First-principles data

Crystal, Symmetry, Functional, "Electrons per atom (filled shells, Pd 4d)", "Band centre from the Fermi level (filled shells, Pd 4d) [eV]", "Electrons per atom (filled shells, Sb 5s)", "Band centre from the Fermi level (filled shells, Sb 5s) [eV]", "Electrons per atom (filled shells, Sb 5p)", "Band centre from the Fermi level (filled shells, Sb 5p) [eV]"
MgPd7Sb2As2, I4/mmm, r2SCAN meta-GGA, 9.3, -3.14, 1.8, -9.20, 3.1, -3.19